Formula & Case & Theory & Lowest Ce–O_P Wiberg bond index & max WBI(Ce–O_phosphoryl) to the ligand & WBI_min(Ce–OH2) & Greatest Ce–O$_{w}$ Wiberg index among the water ligands \\
\hline
[Ce(C$_{2}$H$_{7}$O$_{7}$P$_{2}$)(H$_{2}$O)$_{7}$]³⁺ dissolved in water & tricapped trigonal prismatic, singlet, ligand bound by 2 phosphoryl O, protonated at alcohol O and phosphoryl O ×3; ligand, in any protonation state: 1-hydroxyethane-1,1-diphosphonate & ωB97M-V/SMD//B3LYP-D4 with no outer waters & 0.57 & 0.82 & 0.37 & 0.44 \\